Computed values

Q: What does PET-OMAD-S (machine-learned potential) give for Zn$_{4}$Sb$_{2}$IBr in I$\bar{4}$?
A: The formation enthalpy is -0.25 eV per atom.

Task: estimate the LDA+SOC result for Al$_{3}$In$_{2}$CuSc$_{3}$ in P$\bar{6}$2m (remark: doubtful: it includes the strain energy of another functional's geometry).
Answer: formation enthalpy -0.46 eV per atom

Task: estimate the PBEsol result for HfPtGe in P-62m.
Answer: formation enthalpy -0.91 eV per atom

Q: What does PBEsol+SOC give for IrWGe in F$\bar{4}$3m?
A: The formation enthalpy is 0.03 eV per atom.

Task: estimate the PBEsol result for KSbTe$_{2}$ in P4mm.
Answer: formation enthalpy -0.36 eV per atom

Q: What does LDA give for VMoSi2Ge2 in Cm (remark: doubtful: it includes the strain energy of another functional's geometry)?
A: The formation enthalpy is -0.36 eV per atom.

Q: What does r2SCAN give for GaAl$_{2}$Mo$_{3}$Sb$_{3}$ in Fmm2?
A: The formation enthalpy is -0.11 eV per atom.

Task: estimate the PET-MAD-S 1.6 (machine-learned potential) result for In$_{2}$Cu$_{2}$STe$_{2}$Se in P1.
Answer: formation enthalpy -0.47 eV per atom

Task: estimate the SevenNet-0 (machine-learned potential) result for Al$_{4}$AgNi$_{2}$Rh in P4/mmm.
Answer: formation enthalpy -0.58 eV per atom

Q: What does r2SCAN give for NiAuO$_{2}$ in R$\bar{3}$m?
A: The formation enthalpy is -0.78 eV per atom.

Task: estimate the PET-MAD-S 1.6 (machine-learned potential) result for Y$_{2}$CS in P6$_{3}$/mmc.
Answer: formation enthalpy -1.56 eV per atom

Task: estimate the vdW-DF-cx result for CdLiRbO$_{2}$ in P3m1.
Answer: formation enthalpy -1.48 eV per atom

Task: estimate the TM result for Hf$_{2}$OSe in R3m.
Answer: formation enthalpy -1.65 eV per atom

Q: What does PBEsol give for MoTi$_{3}$Si$_{2}$ in P4/mmm?
A: The formation enthalpy is -0.51 eV per atom.

Task: estimate the HSE06 result for YGe3 in Pm-3m.
Answer: formation enthalpy -0.37 eV per atom

Task: estimate the r2SCAN+D3(BJ) result for ZrMgNa$_{2}$S$_{4}$ in P2/m (remark: doubtful: it includes the strain energy of another functional's geometry).
Answer: formation enthalpy -1.79 eV per atom

Task: estimate the PBEsol result for SnY$_{6}$SiC$_{2}$ in Fm$\bar{3}$m.
Answer: formation enthalpy -0.63 eV per atom

Q: What does PET-MAD-S 1.6+D3(BJ) (machine-learned potential) give for AlMgBF$_{8}$ in Cm?
A: The formation enthalpy is -3.51 eV per atom.

Task: estimate the MACE-MPA-0 (machine-learned potential) result for InScAlN3 in C2/m.
Answer: formation enthalpy -0.89 eV per atom

Task: estimate the PBEsol+D3(BJ) result for Al$_{2}$PBi in I$\bar{4}$2d.
Answer: formation enthalpy -0.13 eV per atom

Q: What does r2SCAN give for InScTe$_{2}$ in P6$_{3}$/mmc?
A: The formation enthalpy is -1.00 eV per atom.

Q: What does PET-OMat-S (machine-learned potential) give for Mo3Ni in Pm-3n?
A: The formation enthalpy is 0.03 eV per atom.

Q: What does PBEsol give for Co$_{10}$SiGe in C2/m (remark: doubtful: it relaxed to a cell whose proportions differ from the given one's by over 8%)?
A: The formation enthalpy is -0.13 eV per atom.

Task: estimate the LDA result for CuY$_{3}$Mg$_{3}$Si$_{2}$ in P$\bar{6}$2m (remark: doubtful: it includes the strain energy of another functional's geometry).
Answer: formation enthalpy -0.55 eV per atom